At the PBEsol level, Sn₅GeSi₄C₂ (space group No. 8) (-1% biaxial strain parallel to (001)) (remark: without LO-TO splitting) shows a highest Γ-point phonon frequency of 792 cm⁻¹.
At the r2SCAN level, HgZnTe2 (space group P-4m2) (+1.5% biaxial strain in the (001) plane) shows a strain energy of 2.182 meV/atom and a mean in-plane normal stress in the tension-positive convention of 0.745 GPa.
At the MACE-MPA-0+D3(BJ) (machine-learned potential) level, In2TeS4 (space group C2/m) shows a volume per atom of 25.7 Å³/atom.
At the r2SCAN+D3(BJ) level, SiAsS (space group No. 2) (uniaxial strain ε = -1.2% along [100]) (remark: without LO-TO splitting) shows a highest Γ-point phonon frequency of 545 cm⁻¹.
At the LDA level, Sc2IrNi3 (space group R-3m) shows a formation enthalpy of -0.66 eV atom⁻¹.
According to PBEsol, C11b Ti₂Pd (+1.5% biaxial strain parallel to (110)) has a computed bandgap of 0.00 eV.
According to HSE06, LaRu₂RhB₂ (space group No. 65) has an electronic density of states near the Fermi level (within about 0.2 eV) of 0.304 states/eV per atom.
According to PET-MAD-S 1.6 (machine-learned potential), CsBe4P2As (space group P4/mmm) has a bulk modulus B0 of 52 GPa.
At the r2SCAN level, IrRhCdPb (space group No. 216) (keeping the IrRhCdGa lattice) (remark: without LO-TO splitting) shows a highest Γ-point phonon frequency of 219 cm⁻¹.
At the PET-OMAD-S (machine-learned potential) level, ordered InAs₀.₂Sb₀.₈ (space group No. 119) shows a bulk modulus B0 of 43 GPa.
According to PBEsol, ordered AlP₀.₅As₀.₅ (space group No. 31) has a volume per atom of 21.6 Å³/atom.
According to BEEF-vdW, Sc₈Zr₂ZnHg (space group No. 139) has a formation enthalpy of -0.07 eV atom⁻¹.